First-principles data

compound	method	remark	result
CNH–ScSi(010) adsorption system (scandium/silicon surface termination, Miller indices in the c < a < b setting)	optB88-vdW//rev-vdW-DF2	the same calculation in rev-vdW-DF2 missed its lab check	formation energy (gas-phase references: CH4, NH3, H2) 1.29 eV
SiCl adsorbed on the Co (0001) facet	optB88-vdW//rev-vdW-DF2	the same calculation in rev-vdW-DF2 missed its lab check; some starts fell apart, so it may be short-lived	formation energy (gas-phase references: SiH4, HCl, H2) -1.94 eV
Al(C2H5)3I adsorbed on Al3Sc(111) exposing both Al and Sc atoms	rev-vdW-DF2	this method missed its lab check	ΔE_form (ref. Al(s), CH4(g), HI(g), H2(g)) 1.48 eV
CH3C(O)CHCCH adsorbed on IrAl(110) exposing both Al and Ir atoms	RPBE//rev-vdW-DF2	the same calculation in rev-vdW-DF2 missed its lab check	formation energy (gas-phase references: CH4, H2O, H2) 6.45 eV